Calculated properties

compound	space group	case	method	remark	result
the reaction SiI2* → SiI* + I* on Co/Si-terminated CoSi(100)	-	-	harmonic transition-state theory on rev-vdW-DF2	this method missed its lab check on barriers	decadic logarithm of the forward rate coefficient in s⁻¹ at 200 °C 10.7; decadic logarithm of the forward rate coefficient in s⁻¹ at 300 °C 11.0; decadic logarithm of the forward rate coefficient in s⁻¹ at 400 °C 11.2; common logarithm of the rate constant of the back reaction in s⁻¹ per site, at 300 °C and unit coverages 11.3; log10 of the reactive uptake coefficient per gas-surface collision at T = 300 °C 0.0
wurtzite AlN	P63mc	C on N's site next to a vacancy of N, charge +3, spin 1/2, about Cs symmetry, nucleus: N with 4 Al at 1.81 to 1.92 Å, 3.05 Å from the atom with the most spin, mean of 2 alike	r2SCAN on HSE06 geometries	-	¹⁴N quadrupole coupling constant e²qQ/h -0.39 MHz; spin density integrated over the atom's Voronoi cell 0.013 electrons
the gas-phase dissociative ionization e⁻ + La(NH2)3 → La(NH2)2⁺ + NH2 + 2 e⁻	-	-	PBE0-D3(BJ)//ωB97X-D3(BJ)	not checked against measurements	thermochemical reaction threshold ΔE(0 K) 8.75 eV
β-Si$_{3}$N$_{4}$ (0001) with surface densities of 6.0 nm⁻² for NH$_{2}$ and 6.0 nm⁻² for NH	-	F atom (in F5Mo; bonded to Mo; F-Mo 1.91 Å) of the adsorbed product of the step N-H* + MoF6 → N-MoF5* + HF, coverage 0.67 per nm²	HSE06 ΔSCF on r2SCAN+rVV10 geometries	its lab check passed, but had no case like this; the product may have lower forms; less sure, as electrons probably drifted into a level that the hole pulls down	F 1s core-level binding energy (CLBE, from the surface's pre-adsorption vacuum level, aligned to one measured peak) 686.73 eV